Calculated properties

| Crystal | Symmetry | System | Method | Bulk modulus B0 [GPa] |
|---|---|---|---|---|
| Hf4ZnSn | P4/nmm | 2 + 2 superlattice | MACE-MPA-0 (machine-learned potential) | 88 |